DFT results

Zn3Ga3Al in R-3
functional: r2SCAN meta-GGA
unscreened Drude ħω_p: 9.52 eV
minimum unscreened plasma energy over polarizations: 8.98 eV
energy of the lowest-lying plasmon: 13.73 eV
Q_LSP (−ε′/ε″) at 633 nm: 2.0
solar absorptance at zero transmittance: 9 %
visible transmittance T_vis at a film thickness of 10 nm: 9 %

BaCo₄LuO₇ in Cc, monoclinic
functional: r2SCAN+U shifted to the HSE06 gap
calculated absorption onset relative to the band gap: 0.07 eV
optical absorption edge at 10 μm⁻¹ (direct transitions only): 2.19 eV
direct-transition absorption coefficient α(589 nm): 1.0 per μm
theoretical maximum power conversion efficiency of a 0.5 μm thick solar cell from direct absorption: 19.4 %

PbTiO3 in R-3c
functional: r2SCAN meta-GGA
formation energy from the elements: -2.52 eV/atom
measured: PbTiO3 (distorted CaTiO3 type, P4mm): formation enthalpy -2.485 eV/atom (298 K)

RbNaTl4 in P6/mmm
functional: r2SCAN meta-GGA
Re(ε) at 633 nm: -9.9
imaginary part of the dielectric constant at a wavelength of 633 nm: 22

CaLaMgZn in P4mm, tetragonal
functional: r2SCAN meta-GGA
principal EFG component Vzz at the Zn site: -0.72 ×10²¹ V/m²
electric field gradient asymmetry η at the zinc nucleus: 0.00
Zn NQCC (absolute value): 2.13 MHz
highest nuclear quadrupole resonance frequency of zinc: 0.638 MHz

C₆H₆Cl₂KNO₃S in P2₁/c, monoclinic
functional: r2SCAN+rVV10
hole density-of-states effective mass: 18 m_0
hole effective density of states (Nv) at 300 K: 1.9e+21 per cm³
splitting of the top two valence bands: 0.00 eV

C₁₀H₉CuN₂O₈ in P-1, triclinic
functional: r2SCAN+rVV10
conduction-band effective mass: 13.00 m_0

MgTeO₃·6H₂O in R3, rhombohedral
functional: r2SCAN+rVV10
O 2p orbital occupancy per atom: 5.1
occupied O 2p band center relative to the valence band maximum: -3.15 eV

CrCs₂H₆Li in P-3m1, trigonal
functional: r2SCAN meta-GGA
calculated band gap: 3.34 eV

Pd8GaAl2 in Immm
functional: r2SCAN meta-GGA
mean atoms-in-molecules (AIM) charge on Pd: -0.56 e
mean atoms-in-molecules (AIM) charge on Ga: 0.68 e
mean atoms-in-molecules (AIM) charge on Al: 1.91 e

Ga₂HgLi₈ in R-3m, rhombohedral
functional: r2SCAN meta-GGA
formation energy from the elements: -0.27 eV/atom

AgCuF₈Pd₂ in C2/m, monoclinic
functional: r2SCAN+U
cell volume per atom: 13.6 A^3/atom